Simulation summary

Compound & Case & Method & Remark & Areal density of contacts from the film's Hf to the electrode's Mo [per nm²] & Shortest length of contacts from the film's Hf to the electrode's Mo [Å] & Mean length of contacts from the film's Hf to the electrode's Mo [Å] \\
\hline
ferroelectric o-phase (Pca21) Hf$_{0.5}$Zr$_{0.5}$O$_{2}$ (111) layer between two grounded N-terminated MoN (0001) contacts & 6 cation planes thick, ordered alloy, NiAs-type MoN strained to fit the film, abrupt single-domain model, polarization counted from cubic fluorite, at the interface that the polarization points toward & r²SCAN+rVV10 & not checked against measurements; the electrode is strained by up to 5.4%; an electrode reconstructed & 8.8 & 3.68 & 3.76 \\